{"formula": "InAl₃N₄", "sg": "Amm2, No. 38", "xc": "HSE06", "calculated smallest direct gap [eV]": 3.177}
{"formula": "BaAg₂GeSSe₃", "sg": "P1, No. 1", "case": "[100] axis strained by +2%, remaining dimensions unchanged", "xc": "GW (G0W0 from r2SCAN)", "calculated smallest direct gap [eV]": 1.630}
{"formula": "In₂Al₅As₄P₃", "sg": "R3m, No. 160", "case": "biaxial ε_∥ = +1%, (0001) plane", "xc": "PBEsol", "calculated smallest direct gap [eV]": 1.080}
{"formula": "SrCuTeF", "sg": "P4/nmm", "case": "+2.4% uniaxial strain along [100], other dimensions held", "xc": "r2SCANh", "calculated smallest direct gap [eV]": 2.354}